{"formula": "monoclinic Sn5SbAs6", "sg": "No. 8", "case": "+1% biaxial strain in the (100) plane", "xc": "PBE", "a-axis lattice constant [Å]": 7.260, "lattice constant b [Å]": 12.17, "cell length c [Å]": 7.948, "calculated density [g/cm^3]": 6.090, "mean distance to the closest neighbouring atom [Å]": 2.708, "shortest Sb–neighbor distance in the first coordination shell [Å]": 2.688}
{"formula": "monoclinic Hf2SSeTe2", "sg": "No. 8", "xc": "PBE+D3(BJ)", "a-axis lattice constant [Å]": 26.32, "lattice constant b [Å]": 3.761, "cell length c [Å]": 6.524, "calculated density [g/cm^3]": 7.634, "mean distance to the closest neighbouring atom [Å]": 2.670, "conventional-cell β [°]": 103.0}
{"formula": "rhombohedral Al4C3", "sg": "R-3m", "case": "+3% biaxial strain in the (0001) plane", "measured": "unstrained Al4C3 (D7_1, R-3m): a = 3.32, c = 24.95 Å; unstrained Al4C3 (hexagonal, R-3m): density = 2.95 g/cm³ (298 K)", "xc": "PBE", "a-axis lattice constant [Å]": 3.454, "cell length c [Å]": 24.91, "calculated density [g/cm^3]": 2.786, "mean distance to the closest neighbouring atom [Å]": 1.996, "shortest C–neighbor distance in the first coordination shell [Å]": 1.926, "longest center-to-vertex distance in the C coordination polyhedron [Å]": 2.228}
{"formula": "orthorhombic titanium vanadium niobium oxide TiV2NbO8", "sg": "No. 65", "case": "-1.5% uniaxial strain along [100]", "xc": "PBE", "a-axis lattice constant [Å]": 6.480, "lattice constant b [Å]": 6.609, "cell length c [Å]": 5.966, "calculated density [g/cm^3]": 4.817, "mean distance to the closest neighbouring atom [Å]": 1.958, "shortest O–neighbor distance in the first coordination shell [Å]": 1.922}